Simulation summary

| formula | symmetry | case | method | result |
|---|---|---|---|---|
| V2CoB6 | R-3m | - | r2SCAN | enthalpy of formation -0.46 eV per atom |
| cubic Rb2GeBr6 | Fm-3m, #225 | - | HSE06 | theoretical E_gap 1.59 eV |
| monoclinic K2PaF7 | C2/c, #15 | ion: F, by: vacancy | the learned potential PET-MAD (on structures that it relaxed and DFT didn't) | activation energy for F vacancy hopping (machine-learned force field) 0.16 eV |
| tetragonal Be7C2N2 | P-4m2, #115 | - | a learned potential, on a structure that the potential relaxed and DFT didn't | volume of the MLFF-optimized structure without DFT optimization 6.76 Å³ per atom; MLIP formation energy (MLIP-relaxed structure, no DFT relaxation) -0.657 eV per atom; ML-potential decomposition energy (negative if stable, structure relaxed by the potential and not by DFT) 92 meV/atom |